With r2SCAN molecular dynamics, we obtain for the oxygen recoil atom in MgO (Fm-3m) (PKA bonded to 6 Mg, 184-atom supercell, T = 0 K, recoil about 3° off [111] and 53° from the direction to a bonded neighbor, impact parameter 0.2 Å with the Mg atom 3.6 Å ahead, single trajectory at a PKA energy of 67.5 eV) a PKA kinetic energy at t = 2.76 fs of 63.77 eV, a PKA kinetic energy at t = 3.96 fs of 60.53 eV, a PKA kinetic energy at t = 5.61 fs of 55.62 eV, a PKA kinetic energy at t = 8.2 fs of 47.84 eV, a PKA kinetic energy at t = 12.21 fs of 4.79 eV and a PKA kinetic energy at t = 18.66 fs of 7.10 eV. With r2SCAN on r2SCAN+rVV10 geometries, we obtain for a C atom (bonded to 2 H, N and C; C-N 1.43 Å, C-C 1.51 Å) of intact adsorbed SiH3(NEt2) on clean (110) surface of RuAl (surface concentration Γ = 1.00 nm⁻²) (remark: at best metastable, as a reacted form is lower) a C Bader charge (ground state) of 0.42 e, a QTAIM charge of C in the presence of the core hole, including the hole's charge of -0.73 e and an adsorbate's uptake of Bader electrons in response to core ionisation (overstates the charge transfer) of 0.46. Calculations on Si at the N position (Si_N) in wurtzite GaN (P63mc) (spin state with total moment 1 μB for defect charge +2 and 2 μB for defect charge +1, metastable form of the defect at charge +1) with HSE06 hybrid DFT (remark: it has rearranged away from the named sites; one charge is never the lowest (negative U); the same atoms are lower as another defect; such energies were too low in their lab check) yield a vertical emission energy for radiative electron capture at charge state +2 of 0.10 eV, a vertical photoionisation energy for electron release from charge state +1 of 1.54 eV, a classical (Franck-Condon) emission energy for radiative hole capture at charge +1 of 1.67 eV and a vertical optical ionization energy, hole to the valence band, initial charge state +2 of 3.11 eV. With HISS, we obtain for Se on O's site in alpha-quartz SiO2 (P3221) (net spin 2 μB at charge +2 and 1 μB at charge +1, in a metastable form at charge +1) (remark: the spin is unsure; this method missed its lab check) a transition level ε(+1/+2) measured from the VBM of 2.27 eV and a transition level ε(+1/+2) measured down from the CBM of 6.71 eV.